Computed values

Zn4SeTe3 [R3m], +1.5% uniaxial strain along [0001] by PET-MAD-S 1.6 (machine-learned potential) → energy relative to the unstrained structure 1.511 meV atom⁻¹, uniaxial stress (tension positive) 1.221 GPa